Calculated properties

compound; system; method; remark; Lu segregation energy from the middle of the slab, negative values favourable [eV per Lu]
a free-standing (110) film of 6 cation layers cut from rutile (P42/mnm) TiO2; 2×1 cell, bare, doped with 2 Lu for Ti and 1 O vacancy per 38 Å² cell, dopants in the second cation layer; PBEsol on r²SCAN+rVV10 geometries; the same calculation in r2SCAN+rVV10 missed its lab check; -0.486